First-principles data

* tetragonal Br1 Ca2 Sb1 in P4/mmm, no. 123: DFT-r2SCAN calculated density 3.780 g/cm^3, mean nearest-neighbor separation 3.063 Å, a-axis lattice constant 4.495 Å, c lattice constant 6.125 Å, average Ca-site bond length (6 nearest neighbors) 3.140 Å
* TaV2CN2 in Cm: DFT-r2SCAN calculated density 9.348 g/cm^3, mean nearest-neighbor separation 2.071 Å, a-axis lattice constant 7.362 Å, lattice constant b 2.857 Å, c lattice constant 5.605 Å, ∠(a, c) of the conventional cell 103.3 degrees
* rhombohedral Se2 V1 in R-3m, no. 166: rVV10 calculated density 5.466 g/cm^3, mean nearest-neighbor separation 2.518 Å, a-axis lattice constant 3.399 Å, c lattice constant 19.03 Å, average V-site bond length (6 nearest neighbors) 2.518 Å
* tetragonal Ba2 Ga1 O6 Ta1 in P4/mmm, no. 123: DFT-r2SCAN calculated density 7.754 g/cm^3, mean nearest-neighbor separation 2.144 Å, a-axis lattice constant 4.026 Å, c lattice constant 8.210 Å, average Ga-site bond length (6 nearest neighbors) 2.055 Å
* Sr2CoIrIn4 in Amm2: DFT-r2SCAN calculated density 7.701 g/cm^3, mean nearest-neighbor separation 2.799 Å, a-axis lattice constant 7.818 Å, lattice constant b 4.374 Å, c lattice constant 11.17 Å, mean separation ⟨d⟩ between iridium and its 9 closest neighbors 2.930 Å
* orthorhombic Mo1 N3 Sc1 in Cmcm, no. 63: DFT-PBEsol calculated density 5.125 g/cm^3, mean nearest-neighbor separation 1.920 Å, a-axis lattice constant 3.308 Å, lattice constant b 12.50 Å, c lattice constant 5.733 Å, average Sc-site bond length (5 nearest neighbors) 2.258 Å
* rhombohedral Pb1 S2 Sn1 in R-3m, no. 166: DFT-r2SCAN calculated density 6.321 g/cm^3, mean nearest-neighbor separation 2.932 Å, a-axis lattice constant 4.168 Å, c lattice constant 20.43 Å, average Pb-site bond length (12 nearest neighbors) 3.575 Å; vs lab value: Pb1 S2 Sn1 (teallite, Pnma): density = 6.36 g/cm³ (measured specific gravity)
* cubic Ba1 Ca1 Ge2 O6 in Fm-3m, no. 225: DFT-r2SCAN calculated density 6.184 g/cm^3, mean nearest-neighbor separation 2.074 Å, a-axis lattice constant 7.661 Å, average Ca-site bond length (12 nearest neighbors) 2.709 Å
* tetragonal Al3 Ca1 Sr2 in P4/mmm, no. 123: DFT-r2SCAN calculated density 2.823 g/cm^3, mean nearest-neighbor separation 3.300 Å, a-axis lattice constant 3.827 Å, c lattice constant 11.90 Å, mean first-shell distance at the Al site 3.512 Å
* cubic F6 K2 Ru1 Ti1 in Fm-3m, no. 225: DFT-r2SCAN (remark: doubtful) calculated density 3.601 g/cm^3, mean nearest-neighbor separation 2.207 Å, a-axis lattice constant 8.569 Å, average F-site bond length (2 nearest neighbors) 2.142 Å
* tetragonal Ag1 C2 Cu2 Li1 Y4 in I4/mmm, no. 139: DFT-r2SCAN calculated density 5.441 g/cm^3, mean nearest-neighbor separation 2.389 Å, a-axis lattice constant 7.039 Å, c lattice constant 7.656 Å, mean separation ⟨d⟩ between silver and its 22 closest neighbors 3.587 Å, mean separation ⟨d⟩ between lithium and its 22 closest neighbors 3.587 Å
* Ag2CdZrS4 in I-42m: DFT-r2SCAN calculated density 4.616 g/cm^3, mean nearest-neighbor separation 2.474 Å, a-axis lattice constant 5.824 Å, c lattice constant 11.62 Å, average Zr-site bond length (4 nearest neighbors) 2.428 Å
* orthorhombic Ag1 Ba2 Mg1 in Amm2, no. 38: DFT-PBEsol calculated density 4.455 g/cm^3, mean nearest-neighbor separation 3.192 Å, a-axis lattice constant 4.894 Å, lattice constant b 4.896 Å, c lattice constant 12.66 Å, average Ba-site bond length (7 nearest neighbors) 3.622 Å
* SrCaAg4S4 in C2/m: DFT-HSE06 calculated density 5.263 g/cm^3, mean nearest-neighbor separation 2.691 Å, a-axis lattice constant 15.68 Å, lattice constant b 4.253 Å, c lattice constant 7.363 Å, ∠(a, c) of the conventional cell 118.0 degrees
* monoclinic Cd1 Pt2 Si2 in C2/m, no. 12: DFT-r2SCAN calculated density 10.96 g/cm^3, mean nearest-neighbor separation 2.516 Å, a-axis lattice constant 5.545 Å, lattice constant b 6.849 Å, c lattice constant 4.820 Å, ∠(a, c) of the conventional cell 112.3 degrees
* hexagonal Si1 Ti2 in P6<sub>3</sub>/mmc, no. 194: DFT-r2SCAN calculated density 4.580 g/cm^3, mean nearest-neighbor separation 2.586 Å, a-axis lattice constant 4.422 Å, c lattice constant 5.301 Å, average Si-site bond length (11 nearest neighbors) 2.747 Å
* orthorhombic Al1 Fe6 Ga1 Ge4 in Immm, no. 71: DFT-r2SCAN calculated density 6.856 g/cm^3, mean nearest-neighbor separation 2.486 Å, a-axis lattice constant 4.995 Å, lattice constant b 8.101 Å, c lattice constant 8.647 Å, mean separation ⟨d⟩ between gallium and its 6 closest neighbors 2.495 Å
* orthorhombic Hf1 O8 Ti2 Zr1 in Cmmm, no. 65: DFT-HSE06 calculated density 5.976 g/cm^3, mean nearest-neighbor separation 1.982 Å, a-axis lattice constant 6.613 Å, lattice constant b 6.686 Å, c lattice constant 6.202 Å, average Hf-site bond length (6 nearest neighbors) 2.063 Å
* rhombohedral Hg1 Mg3 S2 Se2 in R3m, no. 160: DFT-r2SCAN calculated density 4.070 g/cm^3, mean nearest-neighbor separation 2.515 Å, a-axis lattice constant 4.156 Å, c lattice constant 40.55 Å, average Mg-site bond length (4 nearest neighbors) 2.536 Å
* Ba2SrB2O6 in R-3m: DFT-r2SCAN calculated density 4.823 g/cm^3, mean nearest-neighbor separation 1.748 Å, a-axis lattice constant 5.522 Å, c lattice constant 18.77 Å, average Sr-site bond length (6 nearest neighbors) 2.467 Å
* hexagonal C2 Nb4 S1 Sn1 in P-6m2, no. 187: DFT-r2SCAN calculated density 7.618 g/cm^3, mean nearest-neighbor separation 2.350 Å, a-axis lattice constant 3.299 Å, c lattice constant 12.64 Å, average C-site bond length (6 nearest neighbors) 2.203 Å
* monoclinic Ge1 O16 Sn3 Zn8 in Cm, no. 8: DFT-HSE06 calculated density 6.261 g/cm^3, mean nearest-neighbor separation 1.960 Å, a-axis lattice constant 15.01 Å, lattice constant b 6.034 Å, c lattice constant 8.649 Å, ∠(a, c) of the conventional cell 125.1 degrees
* TiSi4C5 in I-4m2: DFT-r2SCAN calculated density 3.361 g/cm^3, mean nearest-neighbor separation 1.904 Å, a-axis lattice constant 3.121 Å, c lattice constant 22.35 Å, average Ti-site bond length (4 nearest neighbors) 2.016 Å
* BeZn3S2Te2 in Amm2: DFT-r2SCAN calculated density 4.857 g/cm^3, mean nearest-neighbor separation 2.350 Å, a-axis lattice constant 4.012 Å, lattice constant b 7.963 Å, c lattice constant 11.23 Å, mean separation ⟨d⟩ between tellurium and its 4 closest neighbors 2.555 Å
* AgCuSb in F-43m, -3% biaxial strain in the (001) plane: DFT-r2SCAN calculated density 8.478 g/cm^3, mean nearest-neighbor separation 2.655 Å, d<sub>min</sub>(Sb–first shell) 2.655 Å, longest Sb bond length in the first coordination shell 2.655 Å, strain perpendicular to the (001) plane 4.523 %
* cubic In1 La1 Sr1 Zn1 in F-43m, no. 216: DFT-r2SCAN calculated density 5.576 g/cm^3, mean nearest-neighbor separation 3.401 Å, a-axis lattice constant 7.854 Å, average Sr-site bond length (8 nearest neighbors) 3.401 Å
* hexagonal Cs1 Li1 Te1 in P-6m2, no. 187: DFT-r2SCAN calculated density 3.910 g/cm^3, mean nearest-neighbor separation 3.175 Å, a-axis lattice constant 4.814 Å, c lattice constant 5.659 Å, average Te-site bond length (3 nearest neighbors) 2.779 Å
* Rb2Zn2PAs in P-6m2: DFT-r2SCAN calculated density 4.141 g/cm^3, mean nearest-neighbor separation 2.804 Å, a-axis lattice constant 4.160 Å, c lattice constant 10.90 Å, average Rb-site bond length (12 nearest neighbors) 3.633 Å
* tetragonal C1 Si2 in I-4m2, no. 119: DFT-r2SCAN calculated density 2.893 g/cm^3, mean nearest-neighbor separation 1.996 Å, a-axis lattice constant 3.301 Å, c lattice constant 14.36 Å, mean first-shell distance at the Si site 2.047 Å
* beta-GaSe in P6<sub>3</sub>/mmc, no. 194: r2SCAN+D3(BJ) calculated density 5.038 g/cm^3, mean nearest-neighbor separation 2.443 Å, a-axis lattice constant 3.757 Å, c lattice constant 16.04 Å, average Se-site bond length (3 nearest neighbors) 2.456 Å; vs lab value: density = 5.03 g/cm³ (hexagonal), a = 3.742 Å (β (GaS type), β assignment uncertain)
* cubic Au1 Co1 P1 in F-43m, no. 216: DFT-r2SCAN calculated density 10.53 g/cm^3, mean nearest-neighbor separation 2.450 Å, a-axis lattice constant 5.657 Å, average Au-site bond length (4 nearest neighbors) 2.450 Å
* Na3RbAg2Bi2 in Pm: DFT-HSE06 calculated density 5.214 g/cm^3, mean nearest-neighbor separation 3.093 Å, a-axis lattice constant 6.164 Å, lattice constant b 5.972 Å, c lattice constant 6.962 Å, ∠(a, c) of the conventional cell 101.7 degrees